DFT results

| Crystal | Space group | System | Functional | Remark | Result |
|---|---|---|---|---|---|
| gas-phase dissociation SiCl2(OSiMe3)⁺ → SiCl2 + OSiMe3⁺ (rearranged) | - | - | ωB97M-V//ωB97X-D3(BJ) | not checked against measurements | energy change on dissociation at 0 K 2.82 eV |
| clean (111) surface of platinum | - | reaction [C6H7N]* + Ru(tmm)(CO)3 → [C6H7N]Ru(tmm)(CO)2* + CO (Ru(tmm)(CO)3 = tricarbonyl(trimethylenemethane)ruthenium) at a full inhibitor layer of aniline (bound by aniline → aniline*; 1.8 per nm²), 1.67 nm² supercell | r²SCAN+rVV10 | not checked against measurements | ΔE_r for forming the adsorbed products from the non-interacting reactants -1.72 eV |
| indium gallium zinc oxide (ZnInGaO4) | R3m, rhombohedral | Co_In defect, single-mode relaxation time approximation, ordered lattice, neutral defects, n_def = 1e20 cm⁻³, T = 300 K | r²SCAN + T-matrix and Boltzmann transport | this method missed its lab check; the real, disordered material conducts heat much less well | ν at 50% cumulative κ_L 1.7 THz; MFP at the 50% point of the phonon thermal conductivity accumulation function 210 nm |
| molybdenum (Mo) | Im-3m, cubic | freestanding 1.12-nm-thick (110)-oriented thin film, 5 ML, T = 300 K, I ∥ [1-1-1], atomic-sphere projection | r2SCAN | - | proportion of the total ballistic conductance G_bal in atomic plane 1, counting from the top 27.5 %; proportion of the total ballistic conductance G_bal in atomic plane 2, counting from the top 14.3 %; proportion of the total ballistic conductance G_bal in atomic plane 3, counting from the top 16.3 % |